Simulation summary

| Crystal | Symmetry | System | Method | Remark | Result |
|---|---|---|---|---|---|
| Ta(OMe)5 adsorbed on α-cristobalite SiO2(101) with 4.9 single silanols per nm² | - | undissociated, 0.61 molecules/nm² | r2SCAN+rVV10 | - | surface distortion energy 0.29 eV; ΔE_def of the adsorbate 0.56 eV; interaction energy between the deformed adsorbate and the deformed surface -2.26 eV; change in nonlocal dispersion energy on adsorption -0.53 eV |
| AlIr | #221 | randomly located oxygen interstitial defects (O_i), concentration of 11.8 per 100 host sites | r2SCAN on PBEsol geometries | a cell changed shape, which a film might not allow; not fully relaxed | density of states at the Fermi level 0.20 states/(eV atom) |
| a-InGaZnO4 | - | Ga atom (bonded to 4 O; 3.59 Å from the defect) at an O vacancy holding one H (charge +1; as H on metal; the missing O was bonded to 3 In and 1 Ga; nearest metals In at 2.2 Å, Ga at 2.3 Å, In at 2.3 Å, In at 2.7 Å and Ga at 3.6 Å) | DFT-r2SCAN | not checked against measurements; a learned potential made the glass; without the cell's charged background, about 0.2 eV higher per unit of positive charge; with the core hole its sign may differ | initial-state gallium 1s core-electron binding energy minus its mean value in the film without defects 0.28 eV; initial-state Ga 1s core-level binding energy shift relative to the same atom in the defect-free structure -0.06 eV |
| diamond cubic Si | Fd-3m | interstitial Ga, in the lowest form on its migration path | DFT-r2SCAN | this method missed its lab check | defect relaxation volume in charge state +1 at EF = E_VBM 14.1 Å3; defect relaxation volume in charge state +1 at EF = E_CBM 11.3 Å3 |
| GaN | - | substitutional Si on the N site (SiN), charge 0, spin 1/2, about C1 symmetry, nucleus: Ga with 4 N at 1.93 to 1.95 Å, 4.99 Å from the atom with the most spin | PBEsol on HSE06 geometries | - | ⁶⁹Ga quadrupolar coupling constant CQ -6.65 MHz; integrated spin magnetization in the atom's Voronoi volume 0.008 electrons |
| organosilicate glass (SiCOH) with two methyl groups to three Si (modelled as Si27C18O45H54) | - | reaction Si-CH3 + HCl → Si-Cl + CH4 of one molecule with one Si-CH3 bond, at one 1.85 Å bond picked for a low product, with the attacked Si bonded to 3 O and 1 C, and the leaving C to 3 H and 1 Si at angles of 111°, 111° and 111° to the bond, in the product | r2SCAN+rVV10 | the glass is a bond-switching model | Si–Cl_mol distance at the attacked Si 2.05 Å |
| Ta at the Σ7 (0001) twist grain boundary in hcp Ru | - | area per solute atom of 1.33 nm² | DFT-r2SCAN | not checked against measurements | surface segregation energy from a substitutional site in bulk Ru, solute at its most stable site on either fracture surface (negative if bound) -0.46 eV |
| gaseous InH2Cl⁺ | - | doublet, cation of: chlorodihydridoindium | ωB97X-D3(BJ) | - | shortest distance from the central indium atom to a ligand hydrogen atom 1.651 Å; longest In–H distance from the central atom to a ligand 2.402 Å; r(In-Cl) 2.207 Å; min ∠Cl-In-H 90 °; largest Cl–In–H bond angle 173 °; H-In-H bond angle 98 ° |
| reaction IrCl3(OH)(g) → IrCl3(g) + OH(g) | - | - | r2SCAN-D4//ωB97X-D3(BJ) | not checked against measurements | energy required to break the bond at T = 0 K 2.82 eV |
| P42/nmc-phase HfO2 whose cation sites are 3.12% Ba and whose O sites are 1.56% vacant, the vacancies compensating the dopant | - | in-plane cell vectors of the polar phase's (111) plane scaled by -2% biaxial strain, own orientation of lowest energy, one special quasi-random Hf31BaO63 cell | DFT-PBEsol | not checked against measurements; the tetragonal cell is distorted, and is tetragonal only on average | tr(ε∞)/3 5.12 |
| isolated neutral Y–Ba diatomic system | - | state: lowest found, energy reference: free atoms | scalar-relativistic MP2 | not checked against measurements | E_int at R = 0.35 Å 8378.9 eV; E_int at R = 0.4 Å 5748.1 eV; E_int at R = 0.45 Å 4126.4 eV; E_int at R = 0.5 Å 3069.6 eV; E_int at R = 0.6 Å 1773.2 eV; E_int at R = 0.7 Å 1040.4 eV |
| the reaction CCHO* + O* → CCO* + OH* on Mo(321) | - | - | harmonic transition-state theory on optB88-vdW//rev-vdW-DF2 | the same calculation in rev-vdW-DF2 missed its lab check on barriers | base-10 logarithm of the per-site forward rate constant in s⁻¹ at 200 °C and unit coverages -3.3; base-10 logarithm of the per-site forward rate constant in s⁻¹ at 300 °C and unit coverages -0.4; base-10 logarithm of the per-site forward rate constant in s⁻¹ at 400 °C and unit coverages 1.6; lg(k_rev/s⁻¹) at 300 °C, site-normalised, unit coverages 5.0 |
| hydroxylated monoclinic HfO2(-111) surface (2.3 terminal OH/nm², 2.3 bridging OH/nm²) | - | C atom (in C10H24MoN3; bonded to 3 H and C; 2.3 Å above the adsorbate-free surface's top heavy atom; one of 3 alike) of the adsorbed product of the step O-H* + Mo(NtBu)2(NMe2)2 → O-Mo(NtBu)2(NMe2)* + HNMe2, surface coverage 0.76 nm⁻² | PBEsol ΔSCF on r2SCAN+rVV10 geometries | its lab check passed, but had no case like this; the product may have lower forms | C 1s XPS binding energy referred to the vacuum level of the surface before adsorption and calibrated to a single measured peak 289.42 eV |
| 4H-SiC | P63mc | F on C's site next to N on C's site, in its lowest form at each charge | DFT-r2SCAN | the pair may not be bound; not checked against measurements | transition level (2+/0) above Ev 1.81 eV; rate of change with pressure of ET − EV for the (+2/0) level 11 meV/GPa; pressure derivative of the (+2/0) level depth below the conduction-band minimum -9 meV/GPa |
| amorphous Si3N4 with 4.3 NH2 and 4.3 NH per nm² | - | reaction N-H* + ZrCp(NMe2)3 → N-Zr(NMe2)3* + CpH (ZrCp(NMe2)3 = (cyclopentadienyl)tris(dimethylamido)zirconium), 1.16 nm² cell, gas at 10 Pa | transition-state theory on r2SCAN+rVV10 | this method missed its lab check on sticking probabilities; its edge-sharing tetrahedra may be unusually reactive; one patch of a glass that a learned potential made; the slab has a lower form; with estimated vibrations | log10 of the frequency factor for reaction of the adsorbed molecule in s⁻¹ at 250 °C 10.9; common logarithm of the forward reaction rate coefficient (per second, from the adsorbed state) at 250 °C -2.1 |
| single C atom adsorbed on W(100) | - | - | transition-state theory on r2SCAN+rVV10 | this method missed its lab check on barriers; the slab's magnetism may be an artefact | k_hop,2 per path, second-easiest direction (T = 25 °C) 9.5e-21 s⁻¹; k_hop,2 per path, second-easiest direction (T = 100 °C) 4e-14 s⁻¹; k_hop,2 per path, second-easiest direction (T = 250 °C) 1.4e-06 s⁻¹; k_hop,2 per path, second-easiest direction (T = 400 °C) 0.022 s⁻¹ |
| CH2C(O)O_ads on nickel (111) | - | - | rev-vdW-DF2 | this method missed its lab check | formation energy relative to CH4(g), H2O(g) and H2(g) 2.53 eV |
| SiH4 adsorbed on the clean adatom–rest-atom reconstructed Ge(111)-(2×2) surface | - | undissociated, 0.60 molecules/nm² | r2SCAN+rVV10 | - | surface distortion energy 0.00 eV; ΔE_def of the adsorbate 0.00 eV; interaction energy between the deformed adsorbate and the deformed surface -0.26 eV; change in nonlocal dispersion energy on adsorption -0.15 eV; adsorption-induced change in zero-point energy 0.02 eV; highest-frequency harmonic mode of the adsorbate 2231 1/cm |
| intermediate formed during Ga–P scission of Ga(OH)2(H2O)-PH2 (GaP model cluster) by OH⁻ in water | - | 6 further explicit waters, etchant at 1 mol/L, hydrolysis; at this point: with the bond broken and no new group other than water on the metal | B3LYP-D4/C-PCM | - | Ga–P(leaving group) distance 4.227 Å |
| a-Al2O3 (7.2 OH/nm²) | - | dicarbonyl(methylcyclopentadienyl)(nitrosyl)molybdenum adsorbed on a full inhibitor layer of acetic acid (bound by AcOH + OH* → C2H3O2* + H2O; 5.4 per nm²), 1.11 nm² surface unit cell | ωB97M-V//r2SCAN+rVV10 | not checked against measurements; one patch of a glass that a learned potential made; the reference layer relaxed to a lower form; the slab has a lower form | adsorption energy of the intact molecule, negative when bound -0.77 eV |
| polar orthorhombic Hf0.5Zr0.5O2 (space group Pca2_1) with 6.25% of the cations replaced by Y and 6.25% by Ta | - | (001) growth plane, +2% biaxial strain, disorder represented by a single quasi-random Hf14Zr14Y2Ta2O64 supercell | DFT-r2SCAN | not checked against measurements | εr^S (static, mean) 27.8; κ along the surface normal of the film (static, fixed strain) 28.7; tr(ε∞)/3 4.85; static dielectric constant along the long a axis at fixed strain 21.8; static dielectric constant along b at fixed strain 32.8; static k value along the polar c axis at fixed strain 28.7 |
| gas-phase reaction [Mg(Me-amd)2]2 → 2 Mg(Me-amd)2 | - | Me-amd: N,N'-dimethylacetamidinato | a collision-limit estimate on PBE0-D3(BJ) | not checked against measurements | log10 of an upper bound on the high-pressure rate constant in s⁻¹ at 200 °C 6.1; log10 of an upper bound on the high-pressure rate constant in s⁻¹ at 300 °C 8.7; log10 of an upper bound on the high-pressure rate constant in s⁻¹ at 400 °C 10.4 |
| gaseous CoCp(CO)(N2)⁺ | - | cation of: carbonyl(cyclopentadienyl)(dinitrogen)cobalt | ωB97M-V//ωB97X-D3(BJ) | - | spin multiplicity of the ground state 2 |
| CH3C(O)O adsorbed on Ir(111) | - | - | r2SCAN+rVV10//rev-vdW-DF2 | the same calculation in rev-vdW-DF2 missed its lab check | formation energy relative to CH4(g), H2O(g) and H2(g) 1.43 eV |